Calculated properties

Formula  Symmetry  Case  Functional  Energy of substitution [eV]
tetragonal YCuSi  P4/nmm, #129  substitutional Pb on the Si site, site fraction 1/8  PET-MAD-S 1.6 (machine-learned potential)  0.82